Calculated properties

| crystal | space group | case | theory | remark | result |
|---|---|---|---|---|---|
| Sr2Zn3SnGe4 | P-4m2 | - | DFT-HSE06 | - | average DOS within approximately ±0.4 eV of the Fermi level 0.163 states/eV per atom |
| monoclinic Ni8Fe4Y | C2/m, No. 12 | neutral missing Ni atom (VNi) (10-fold site), 26-atom cell | DFT-HSE06 | - | average DOS within approximately ±0.4 eV of the Fermi level 0.232 states/eV per atom; electron spin polarization in an energy window around E_F 5.06 %; total spin moment m_s of the cell 34.56 Bohr magnetons; largest atomic spin magnetic moment 3.294 Bohr magnetons |
| tetragonal CuAuNi2N | P4/mmm, No. 123 | - | PBEsol+SOC | - | average DOS within approximately ±0.4 eV of the Fermi level 0.622 states/eV per atom |
| trigonal HgSbP | P3m1, No. 156 | S replacing Sb (SSb), 1 in 9 | DFT-HSE06 | - | average DOS within approximately ±0.4 eV of the Fermi level 0.283 states/eV per atom |
| L12 Ir3V | - | - | DFT-HSE06 | - | average DOS within approximately ±0.4 eV of the Fermi level 0.359 states/eV per atom |
| Cu3NiSe4 | P-43m | - | DFT (LDA) | - | average DOS within approximately ±0.4 eV of the Fermi level 0.833 states/eV per atom |
| monoclinic Au3InSbBi | P21/m, No. 11 | - | DFT-HSE06 | - | average DOS within approximately ±0.4 eV of the Fermi level 0.364 states/eV per atom |
| tetragonal InPt2ScSr | I-4m2, No. 119 | neutral interstitial C (C_{i}), 25-atom cell | DFT-PBEsol | - | average DOS within approximately ±0.4 eV of the Fermi level 0.559 states/eV per atom |
| 1T-HfTe2 | P-3m1 | Pb substituting for Hf, 1 in 9 | r2SCAN+D3(BJ) | - | average DOS within approximately ±0.4 eV of the Fermi level 0.304 states/eV per atom |
| trigonal Hf5S2Se6Te2 | P3m1, No. 156 | - | MS-PBEl | - | average DOS within approximately ±0.4 eV of the Fermi level 0.193 states/eV per atom |
| monoclinic RhFe3Sb8 | P2/m, No. 10 | neutral missing Fe atom (VFe) (site 1 of 2), 24-atom cell | DFT-r2SCAN | doubtful | average DOS within approximately ±0.4 eV of the Fermi level 0.520 states/eV per atom; electron spin polarization in an energy window around E_F -16.03 %; total spin moment m_s of the cell 2.147 Bohr magnetons; largest atomic spin magnetic moment 1.381 Bohr magnetons |
| rhombohedral ordered In3Se3.5S0.5 | R3m, No. 160 | far pair | r2SCAN+rVV10 | - | average DOS within approximately ±0.4 eV of the Fermi level 0.170 states/eV per atom |
| tetragonal Ir4Ba3Ge4 | I-42m, No. 121 | Ru replacing Ir (RuIr), 1 in 12 | DFT (LDA) | - | average DOS within approximately ±0.4 eV of the Fermi level 0.560 states/eV per atom |
| CsCl-type InRh | - | Na replacing Rh (NaRh), 1 in 16 | DFT-PBEsol | - | average DOS within approximately ±0.4 eV of the Fermi level 0.473 states/eV per atom |
| tetragonal CuTi4Se8 | I-4m2, No. 119 | - | MGGAC | - | average DOS within approximately ±0.4 eV of the Fermi level 0.531 states/eV per atom |
| Hf4Zr2CN5 | C2/m | - | HSEsol | - | average DOS within approximately ±0.4 eV of the Fermi level 0.245 states/eV per atom |
| Sc4As2SeS | P2/m | Br substituting for S, 1 in 4 | DFT-PBEsol | - | average DOS within approximately ±0.4 eV of the Fermi level 0.421 states/eV per atom |
| monoclinic PdTi10Sb5 | C2, No. 5 | neutral interstitial C (C_{i}), 32-atom cell | DFT-r2SCAN | - | average DOS within approximately ±0.4 eV of the Fermi level 0.817 states/eV per atom |
| trigonal Ta3BaK2O9 | P-3m1, No. 164 | - | DFT (LDA) | - | average DOS within approximately ±0.4 eV of the Fermi level 0.144 states/eV per atom |
| tetragonal IrO2 (iridium oxide) | P42/mnm, No. 136 | - | r2SCAN+SOC | - | average DOS within approximately ±0.4 eV of the Fermi level 0.440 states/eV per atom |
| CsCl-type FeCo | - | Sc replacing Co (ScCo), 3.7% Sc | DFT-r2SCAN | - | average DOS within approximately ±0.4 eV of the Fermi level 0.417 states/eV per atom; electron spin polarization in an energy window around E_F -32.23 %; total spin moment m_s of the cell 125.8 Bohr magnetons; largest atomic spin magnetic moment 3.094 Bohr magnetons |
| Hf3Ta4C7 | R-3m | B substituting for C (site 4 of 4), 14.3% B | DFT-PBEsol | - | average DOS within approximately ±0.4 eV of the Fermi level 0.259 states/eV per atom |
| rhombohedral ordered Si0.5Ge0.125Sn0.375 | R3, No. 146 | - | mBEEF | - | average DOS within approximately ±0.4 eV of the Fermi level 0.231 states/eV per atom |
| La2HfZrPt2 | C2/c | neutral Ne interstitial, 24-atom cell | DFT-r2SCAN | - | average DOS within approximately ±0.4 eV of the Fermi level 0.790 states/eV per atom |
| Zr2TiGe2 | P4/mbm | neutral Ti vacancy, 30-atom cell | DFT-PBEsol | - | average DOS within approximately ±0.4 eV of the Fermi level 0.765 states/eV per atom |
| tetragonal Al2Cu2NiRhHf2 | P-4m2, No. 115 | Pd replacing Rh (PdRh), 1 in 4 | DFT-r2SCAN | - | average DOS within approximately ±0.4 eV of the Fermi level 0.461 states/eV per atom |
| monoclinic W2Nb4C5 | C2, No. 5 | - | r2SCAN+rVV10+SOC | - | average DOS within approximately ±0.4 eV of the Fermi level 0.381 states/eV per atom |
| trigonal TiZr4HfN6 | P3m1, No. 156 | O replacing N (ON) (site 1 of 6), 1 in 18 | DFT-r2SCAN | - | average DOS within approximately ±0.4 eV of the Fermi level 0.335 states/eV per atom |
| monoclinic SnVHf10Sb4 | C2, No. 5 | P replacing Sb (P_{Sb}), 1 in 8 | rev-vdW-DF2 | - | average DOS within approximately ±0.4 eV of the Fermi level 0.807 states/eV per atom |
| β-tungsten | - | substitutional Hf (HfW) (12-fold site), 1 in 32 | vdW-DF-cx | - | average DOS within approximately ±0.4 eV of the Fermi level 0.480 states/eV per atom |
| tetragonal Ga4Rh3IrLa2 | P-4m2, No. 115 | neutral missing Rh atom (VRh) (site 3 of 3), 30-atom cell | DFT-PBEsol | - | average DOS within approximately ±0.4 eV of the Fermi level 0.551 states/eV per atom |
| tetragonal AlPt5Hf | P4/mmm, No. 123 | Pd replacing Pt (PdPt) (11-fold site), 1 in 20 | DFT-PBEsol | - | average DOS within approximately ±0.4 eV of the Fermi level 0.361 states/eV per atom |